Calculated properties

Compound	System	Method	Remark	Result
the aqueous cleavage of the Si-N bond of Si(OH)3-NH2 (a cluster model of silicon nitride) by HF2⁻	1 further explicit water, etchant at 1 mol/L, associative path	PBE0-D3(BJ)/SMD//B3LYP-D4	this method missed its lab check; the change with temperature is unreliable; with so few waters the barrier may be far off; ωB97M-V's Si-N barriers are far below those from measured etch rates	log₁₀(k$_{TST}$/s⁻¹) per bond (80 °C, [etchant] = 1 M) 3.5
HBr-mediated Al–P bond scission in the AlP model cluster AlCl2(H2O)-PH2 in water	extra explicit H2O: 3, etchant: 1 mol/L, preassociated, pathway: metal binds incoming ligand first	ωB97M-V/C-PCM//B3LYP-D4	this method missed its lab check; the change with temperature is unreliable; the metal has fewer neighbors than in many solids, so may react far more easily than its film; the metal may hold too few waters; ωB97M-V's barriers on metals are below measured ones	log₁₀(k$_{TST}$/s⁻¹) per bond (80 °C, [preassociated etchant] = 1 M) 5.9
the aqueous cleavage of the Si-O bond of Si(OSiH3)(OH)2-OH (a cluster model of SiO2) by two HF	3 further explicit waters, etchant at 1 mol/L, its parts already together, associative path	r2SCAN-D4/SMD//B3LYP-D4	this method missed its lab check; the change with temperature is unreliable	log₁₀(k$_{TST}$/s⁻¹) per bond (80 °C, [preassociated etchant] = 1 M) 3.5
the aqueous cleavage of the Zr-O bond of Zr(OH)3-OZr(OH)3 (a cluster model of ZrO2) by water	2 further explicit waters, in pure water, hydrolysis	r2SCAN-D4/SMD//B3LYP-D4	this method missed its lab check; the change with temperature is unreliable; rough, as its top isn't a saddle; the metal has fewer neighbors than in many solids, so may react far more easily than its film; the metal may hold too few waters; ωB97M-V's barriers on metals are below measured ones; forms with a further bridge, which can be much lower, were left out	decadic logarithm of the Eyring–Polanyi rate per bond in s⁻¹ at 80 °C in neat water 6.1; decadic logarithm of the Eyring–Polanyi rate per bond in s⁻¹ at 160 °C in neat water 7.3
the aqueous cleavage of the Si-O bond of Si(OH)F2-OH by HF2⁻	3 further explicit waters, etchant at 1 mol/L, associative path	ωB97M-V/C-PCM//B3LYP-D4	this method missed its lab check; the change with temperature is unreliable	log₁₀(k$_{TST}$/s⁻¹) per bond (80 °C, [etchant] = 1 M) 8.2
the aqueous cleavage of the Sc-O bond of ScF2(H2O)-OSc(OH)2(H2O) (a cluster model of Sc2O3) by water	3 further explicit waters, in pure water, hydrolysis	LC-ωPBE-D3(BJ)/SMD//B3LYP-D4	this method missed its lab check; the change with temperature is unreliable; the metal has fewer neighbors than in many solids, so may react far more easily than its film; the metal may hold too few waters; ωB97M-V's barriers on metals are below measured ones; forms with a further bridge, which can be much lower, were left out	decadic logarithm of the Eyring–Polanyi rate per bond in s⁻¹ at 80 °C in neat water 5.8; decadic logarithm of the Eyring–Polanyi rate per bond in s⁻¹ at 160 °C in neat water 6.9
Si-N bond breaking by H2O (aqueous, Si3N4 cluster model SiF$_3$-NHSi(NH$_2$)$_3$)	neat H₂O, associative path, 3 added explicit H₂O	ωB97M-V/C-PCM//B3LYP-D4	this method missed its lab check; the change with temperature is unreliable; ωB97M-V's Si-N barriers are far below those from measured etch rates	decadic logarithm of the Eyring–Polanyi rate per bond in s⁻¹ at 80 °C in neat water 4.2; decadic logarithm of the Eyring–Polanyi rate per bond in s⁻¹ at 160 °C in neat water 5.5
OH⁻-induced splitting of Al(OH)$_2$(H$_2$O)-NH$_2$ (AlN model cluster) at its Al–N bond under aqueous conditions	extra explicit H2O: 3, etchant: 1 mol/L, reaction type: hydrolysis	LC-ωPBE-D3(BJ)/SMD//B3LYP-D4	this method missed its lab check; the change with temperature is unreliable; the metal has fewer neighbors than in many solids, so may react far more easily than its film; the metal may hold too few waters; ωB97M-V's barriers on metals are below measured ones	log₁₀(k$_{TST}$/s⁻¹) per bond (80 °C, [etchant] = 1 M) 11.6
hydrolysis of the Ge-Ge bond in GeH$_2$(GeH$_3$)-GeH$_3$ (a cluster model of germanium) in aqueous solution	direct reaction in pure water with 4 more waters included explicitly, no intermediate adduct	LC-ωPBE-D3(BJ)/SMD//B3LYP-D4	this method missed its lab check; the change with temperature is unreliable; ωB97M-V's barriers for Ge and SiGe are far above those from measured etch rates	decadic logarithm of the Eyring–Polanyi rate per bond in s⁻¹ at 80 °C in neat water -15.3; decadic logarithm of the Eyring–Polanyi rate per bond in s⁻¹ at 160 °C in neat water -11.8
aqueous cleavage of the Si-O bond of Si(C(CH3)3)(CH3)2-OSiH3 (a cluster model of a silylated oxide or low-k film) by acid hydrolysis with H3O⁺	3 additional explicit water molecules, 1 M etchant, direct pathway without adduct formation	r2SCAN-D4/SMD//B3LYP-D4	this method missed its lab check; the change with temperature is unreliable; probably too high, as the hydronium must stay beside the bond	log₁₀(k$_{TST}$/s⁻¹) per bond (80 °C, [etchant] = 1 M) -6.1; log₁₀(k$_{TST}$/s⁻¹) per bond (160 °C, [etchant] = 1 M) -4.2
the aqueous cleavage of the Si-Si bond of SiH2(SiH3)-SiH3 (a cluster model of silicon) by water	2 further explicit waters, in pure water, direct path with no adduct	DLPNO-CCSD(T)/CBS//B3LYP-D4 plus ωB97M-V/SMD solvation	this method missed its lab check; the change with temperature is unreliable	decadic logarithm of the Eyring–Polanyi rate per bond in s⁻¹ at 80 °C in neat water -13.3; decadic logarithm of the Eyring–Polanyi rate per bond in s⁻¹ at 160 °C in neat water -10.0
aqueous-phase reaction of H2O with Si(SiH$_3$)F$_2$-SiH$_3$ (Si cluster model) that breaks the Si-Si bond	neat H₂O, associative path, 2 added explicit H₂O	LC-ωPBE-D3(BJ)/SMD//B3LYP-D4	this method missed its lab check; the change with temperature is unreliable	decadic logarithm of the Eyring–Polanyi rate per bond in s⁻¹ at 80 °C in neat water -4.7; decadic logarithm of the Eyring–Polanyi rate per bond in s⁻¹ at 160 °C in neat water -3.1
aqueous-phase scission of the silicon–oxygen bond in Si(OSiH$_3$)$_3$-OH (a molecular model for SiO$_2$) by the F⁻ ion	3 additional explicit H₂O, etchant at 1 mol L⁻¹, associative reaction path	PBE0-D3(BJ)/SMD//B3LYP-D4	this method missed its lab check; the change with temperature is unreliable	log₁₀(k$_{TST}$/s⁻¹) per bond (80 °C, [etchant] = 1 M) -2.9
the aqueous oxidation of the Si-Si bond of SiH-Si under the dimer of a nine-atom cage cut from Si(100) and capped with H (a cluster model of silicon) by peracetic acid	3 further explicit waters, etchant at 1 mol/L, multistep oxidation	PBE0-D3(BJ)/SMD//B3LYP-D4	this method missed its lab check; the change with temperature is unreliable	log₁₀(k$_{TST}$/s⁻¹) per bond (80 °C, [etchant] = 1 M) -2.8
OH⁻/N(CH$_3$)$_4$⁺-driven aqueous cleavage of the Si-O bond in the SiO_xN_y model cluster Si(NH$_2$)$_3$-OSiH$_3$	1 M pre-complexed etchant, +3 explicit H2O, associative route	ωB97M-V/C-PCM//B3LYP-D4	this method missed its lab check; the change with temperature is unreliable	log₁₀(k$_{TST}$/s⁻¹) per bond (80 °C, [preassociated etchant] = 1 M) 2.6
nucleophilic cleavage by F⁻ of the Si–N bond in the Si(OH)$_3$-NHSiH$_3$ cluster model of Si3N4 in aqueous media	6 additional explicit H₂O, etchant at 1 mol L⁻¹, associative reaction path	r2SCAN-D4/SMD//B3LYP-D4	this method missed its lab check; the change with temperature is unreliable; ωB97M-V's Si-N barriers are far below those from measured etch rates	log₁₀(k$_{TST}$/s⁻¹) per bond (80 °C, [etchant] = 1 M) 6.0